| Crystal | System | Functional | Remark | ΔBE(Ga 2p) relative to the Ga mean in the defect-free film [eV] |
|---|---|---|---|---|
| amorphous InGaZnO₄ cooled from the melt at 270 K/ps | Ga atom (neighbours O at 1.84, 1.91 and 1.96 Å; H at 1.56 Å; nearest metal Zn at 3.02 Å; 1.56 Å from the defect) at interstitial H (charge -1; as H on metal; nearest metals Ga at 1.6 Å, Zn at 2.5 Å, Zn at 2.8 Å, Ga at 3.1 Å and Ga at 3.2 Å) | HSE06 ΔSCF on r2SCAN geometries | not checked against measurements; a learned potential made the glass; usually not the lowest form at this charge; without the cell's charged background, about 0.2 eV higher per unit of positive charge | -0.64 |